When the etch step (*Si)2(*SiF)Si• + CF4(g) → (*Si)2(*SiF)SiF + CF3(g) (the dangling bond taking F from CF4) on Si(100)-(2×1) slab fully F-capped at the dimers, one F per dimer atom (1.18 nm² supercell) is calculated with HSE06-D3(BJ)//r²SCAN+rVV10 with a ωB97M-V cluster correction (remark: not checked against measurements), the adsorption energy E_ads prior to reaction, with negative values for exothermic adsorption is -0.16 eV, the overall reaction energy, separated reactants to separated products is -0.10 eV, the reaction energy from the separated reactants to the adsorbed products, before desorption is -0.28 eV and the energy of the desorbed gaseous product relative to its adsorbed state is 0.18 eV.